Simulation summary

formula; space group; theory; result; measured
trigonal K3Zn2NiF9; P-3m1; r²SCAN+U shifted to the HSE06 gap; "refractive index at long wavelengths 1.49; electronic permittivity 2.21; refractive index at 589 nm 1.50; birefringence at long wavelengths 0.001; birefringence at 589 nm 0.001; Abbe number 87"; -
monoclinic ordered SnTe0.25Se0.75; Pm; r²SCAN+rVV10 shifted to the HSE06 gap; "refractive index at long wavelengths 4.03; electronic permittivity 16.2; refractive index at 589 nm 5.26; birefringence at long wavelengths 0.233; birefringence at 589 nm 0.773; onset of direct absorption at 1 per μm 1.26 eV"; -
knorringite (Mg3Cr2Si3O12); -; r²SCAN+U shifted to the HSE06 gap; "refractive index at long wavelengths 1.78; electronic permittivity 3.18; refractive index at 589 nm 1.80; Abbe number 56; onset of direct absorption at 1 per μm 5.69 eV; calculated onset above band gap 0.10 eV"; -
orthorhombic Ce(SO4)2·4H2O; Fddd; r²SCAN+rVV10 shifted to the HSE06 gap; "refractive index at long wavelengths 1.79; electronic permittivity 3.21; refractive index at 589 nm 1.93; birefringence at long wavelengths 0.171; birefringence at 589 nm 0.269; onset of direct absorption at 1 per μm 2.74 eV"; Ce(SO4)2(H2O)4 (phase not stated): refractive index = 1.689 (at 589 nm, middle principal value)